Simulation summary

[HSE06] Al2ZnPdSc4 (#166), neutral antisite zinc on the scandium sublattice (ZnSc) (next to 4 Al, 3 Pd and 1 Zn), 32-atom simulation cell: density of states within about 0.4 eV of the Fermi energy = 0.422 states/eV per atom
[vdW-DF-cx] Ir3RuY2Si4 (#21): density of states within about 0.4 eV of the Fermi energy = 0.495 states/eV per atom
[SOGGA] Al6Cu7 (#166), cobalt atom occupying a copper lattice site (CoCu) (12-fold site), 1 of 28 replaced: density of states within about 0.4 eV of the Fermi energy = 0.318 states/eV per atom
[r2SCAN+rVV10] Al8V4Sc (#139), neutral antisite scandium on the vanadium sublattice (Sc(V)), 26-atom simulation cell (remark: doubtful: the cells may be in different spin or electronic states, so their differences needn't come from the stated change): density of states within about 0.4 eV of the Fermi energy = 0.527 states/eV per atom
[HSE06+D3(BJ)] NbTeSe (#8) (remark: doubtful: this method may have relaxed the cell to another structure than the given one): density of states within about 0.4 eV of the Fermi energy = 0.423 states/eV per atom, mixing enthalpy with respect to R3m NbSe2 and R3m NbTe2 = 9.878 meV atom⁻¹
[HSE06] Zn4Au3RhLa2 (#115), neutral gold-site vacancy (VAu) (5-fold site), 30-atom simulation cell: density of states within about 0.4 eV of the Fermi energy = 0.480 states/eV per atom
[r2SCAN+rVV10] NiTa (#194): density of states within about 0.4 eV of the Fermi energy = 1.029 states/eV per atom
[OFR2] Ti4LaBa3O12 (#123): density of states within about 0.4 eV of the Fermi energy = 0.199 states/eV per atom
[HSE06+D3(BJ)] Pt4S4Se3Te (#6), neutral platinum-site vacancy (VPt) (site 3 of 4), 24-atom simulation cell: density of states within about 0.4 eV of the Fermi energy = 0.137 states/eV per atom
[mBEEF] Sn2VMoS8 (#156): density of states within about 0.4 eV of the Fermi energy = 0.158 states/eV per atom, max. atomic spin moment ms = 1.452 Bohr magnetons
[vdW-DF] Pd2P (#36), tellurium atom occupying a phosphorus lattice site (TeP) (9-fold site), 8.33% Te substitution: density of states within about 0.4 eV of the Fermi energy = 0.343 states/eV per atom
[HSE06] In3RuBa (#221): density of states within about 0.4 eV of the Fermi energy = 0.463 states/eV per atom